- β-Si3N4(0001) with 6.0 NH2 and 6.0 NH per nm², band of the scissor of NH2 bonded to Si (one mode per cell) at the reacting site after the step N-H* + HfCl4 → N-HfCl3* + HCl, 1.5 nm² cell: PBEsol (remark: not checked against measurements; the product may have lower forms; rough, from few k-points) infrared intensity (per cell, summed over both in-plane directions) 16 km/mol
- (101)-oriented alpha-cristobalite SiO2 with 4.9 Q3 Si-OH surface sites per nm², band of the rock of CH3 bonded to Si (mixed with the antisymmetric Si-C stretch of CH3 bonded to Si; the 2nd highest in wavenumber of 3 such; 2 modes per cell) at the reacting site before the step O-SiMe3* + Sn(NMe2)4 → O-Sn(NMe2)3* + SiMe3(NMe2) (earlier: SiMe3(NMe2) binds at O-H and loses NMe2 as HNMe2), 1.6 nm² surface cell: r²SCAN+rVV10 (remark: not checked against measurements) infrared intensity (per cell, field normal to the surface) 0.2 km/mol
- clean Mo(110), band of the antisymmetric C-H stretch of CH3 bonded to C (4 modes per cell) at the reacting site after the step AlMe2(OiPr) → AlMe(OiPr)* + Me*, 1.1 nm² surface cell: PBEsol (remark: not checked against measurements; the product may have lower forms) infrared intensity (per cell, field normal to the surface) 6.9 km/mol
- InGaZnO4 (amorphous, surface OH: 6.9 nm⁻²), band of the Ti-Cl stretch of Cl bonded to Ti (mixed with the Ti-Cl stretch of Cl bonded to Ga and Ti; Zn-O stretch of OH bonded to two Zn; the lower in wavenumber of 2 such; one mode per cell) at the reacting site after the step O-H* + TiCl4 → O-TiCl3* + HCl, 1.2 nm² surface cell: PBEsol (remark: not checked against measurements; one small patch, and a learned potential made the glass; the product may have lower forms; less sure, as it couples to atoms that were held; rough, from few k-points) infrared intensity (per cell, summed over both in-plane directions) 120 km/mol
- H-saturated Si(100)-2×1 (two H per dimer, one on each Si), band of the bend of CH bonded to two C and Ru (mixed with the C-C stretch of CH bonded to two C and Ru; wag of CH2 bonded to two C; the highest in wavenumber of 5 such; one mode per cell) at the reacting site after the step Si-H* + Ru(EtCp)(dmpd) → Si-Ru(EtCp)* + Hdmpd (dmpd = 2,4-dimethylpentadienyl), 1.2 nm² surface cell: r²SCAN+rVV10 (remark: not checked against measurements; the product may have lower forms) infrared intensity (per cell, field normal to the surface) 5.3 km/mol
- GaN(10-10) with all Ga on-top sites singly occupied by OH and all N on-top sites by H, band of the symmetric Ga-N stretch of NH bonded to three Ga (7 modes per cell), 1.0 nm² surface cell: r²SCAN+rVV10 (remark: not checked against measurements; less sure, as it couples to atoms that were held) infrared intensity (per cell, field normal to the surface) 71 km/mol
- hydroxylated α-Al2O3(0001), with 15.3 bridging OH per nm², band of the symmetric C-H stretch of CH3 bonded to Si (2 modes per cell) at the reacting site after the step O-H* + O-SiMe2(NMe2)* → (O)2SiMe2* + HNMe2 (earlier: SiMe2(NMe2)2 binds at O-H and loses NMe2 as HNMe2), 1.4 nm² cell: rev-vdW-DF2 (remark: not checked against measurements; the product may have lower forms) infrared intensity (per cell, field normal to the surface) 16 km/mol
- clean Ru(0001), band of the umbrella of CH3 bonded to Ru and Si (2 modes per cell) at the reacting site after the step SiHMe3 → SiMe3* + H*, 1.0 nm² surface cell: r²SCAN+rVV10 (remark: not checked against measurements; the product may have lower forms) infrared intensity (per cell, field normal to the surface) 2.6 km/mol